Calculated properties

DFT (r2SCAN) predicts that zinc iridium fluoride (ZnIrF6) (space group R-3, #148) (anion: F) has a hydrolysis energy (forming HF) of -0.87 eV per H₂O.